According to HSE06 hybrid DFT, magnesium mercury zinc telluride (MgHgZnTe3) [Imm2, orthorhombic] (under +3.6% shear between [010] and [001]) has a theoretical bandgap energy of 1.44 eV. According to HSE06 hybrid DFT, RbRhSe2 [R-3m] has a theoretical bandgap energy of 1.79 eV. According to GW (G0W0 from r2SCAN), Sc2H2FBr3 [P3m1, trigonal] (under +2.25% shear between [11-20] and [0001]) has a theoretical bandgap energy of 4.91 eV. According to r2SCAN+SOC, BiCN2F [Cmcm, orthorhombic] has a theoretical bandgap energy of 1.67 eV. At the HSE06 hybrid DFT level, silver magnesium sulfide (Ag2MgS2) [P21/c, monoclinic] shows a theoretical bandgap energy of 1.04 eV. According to HSE06 hybrid DFT, LiAg3C4N4S4 [P1] has a theoretical bandgap energy of 4.06 eV. According to r2SCAN meta-GGA, rhodium vanadium arsenide (Rh3VAs4) [Pm, monoclinic] has a theoretical bandgap energy of 0.00 eV. According to LC-ωPBE, Ag6AsPO8 [R3, rhombohedral] (under biaxial strain of -3% in the (10-10) plane) (remark: doubtful: the cells may differ in a second way, such as a distortion that only some of them made, so their differences needn't come from the stated change) has a theoretical bandgap energy of 7.07 eV. According to HSE12s, rubidium yttrium bismuth hydride (RbYBiH) [R3m, rhombohedral] (keeping the RbInBiH lattice) has a theoretical bandgap energy of 2.04 eV. At the DFT-LDA level, Y2SSe2 [R3m, rhombohedral] (keeping the Bi2SSe2 lattice) shows a theoretical bandgap energy of 1.85 eV. At the DFT (PBEsol) level, InCl [Fm-3m] shows a theoretical bandgap energy of 1.04 eV. According to HSE06 hybrid DFT, Au5Cu3 intermetallic [I4mm, tetragonal] (under 8 GPa pressure) has a theoretical bandgap energy of 0.00 eV. At the HISS level, AlIn4N3As2 [Cm, monoclinic] shows a theoretical bandgap energy of 0.00 eV. At the r2SCAN+D4 level, C5H5FBrN [P21/m, monoclinic] (under 6 GPa pressure) shows a theoretical bandgap energy of 2.45 eV. According to r2SCAN+D3(BJ)-ATM, C20H14N2 [P-1, triclinic] (under 1 GPa pressure) has a theoretical bandgap energy of 2.10 eV. At the HSE06 hybrid DFT level, niobium carbide (Nb6C) [P-31m, trigonal] shows a theoretical bandgap energy of 0.00 eV. According to r2SCAN meta-GGA, chromium vanadium telluride (CrV2Te4) [C2/m, monoclinic] has a theoretical bandgap energy of 0.00 eV. According to sX-LDA, NbNO5 [P4/nmm, tetragonal] has a theoretical bandgap energy of 3.69 eV. At the HISS level, W2Mo3Ni [Cm] shows a theoretical bandgap energy of 0.00 eV. At the evGW@r2SCAN level, niobium vanadium oxide (NbVO5) [P4/nmm, tetragonal] (+2% [001] uniaxial strain) shows a theoretical bandgap energy of 4.12 eV. At the OFR2 level, Ni2Zr3HfGe2Si2 [Cm, monoclinic] (under 10 GPa pressure) shows a theoretical bandgap energy of 0.00 eV. According to r2SCAN meta-GGA, hafnium gallium nitride (Hf2GaN) [R-3m, rhombohedral] (-1% [11-20] uniaxial strain) has a theoretical bandgap energy of 0.00 eV. At the WC level, silver lithium tungsten oxide (AgLiWO4) [I-4, tetragonal] shows a theoretical bandgap energy of 2.67 eV. According to HSE06 hybrid DFT, ZnCd3Ta2Pd18 intermetallic [I4mm, tetragonal] has a theoretical bandgap energy of 0.00 eV.